PBEsol run on Si: the Si(001) surface with 1 Al and 3 N added, structure 3d43af finished: E_rel (start = 0) = -3.63 eV